| formula | system | theory | remark | transition-state energy relative to the separated reactants [eV] | ΔE‡ (from the adsorbed state) [eV] |
|---|---|---|---|---|---|
| a-SiO₂ with a surface OH coverage of 4.1 per nm² | reaction O-[C4H12NSi]* + RuCp2 → O-Ru(C5H5)* + [C4H12NSi]C5H5 (RuCp2 = bis(cyclopentadienyl)ruthenium) at a full inhibitor layer of bis(dimethylamino)dimethylsilane (bound by SiMe2(NMe2)2 + H* → SiC4H12N* + C2H7N; 2.1 per nm²), in-plane cell area 1.45 nm² | r2SCAN+rVV10 | not checked against measurements; a higher saddle may lie on the way; from a constrained structure, not a true saddle; one patch of a glass that a learned potential made; the slab has a lower form | 3.50 | 4.22 |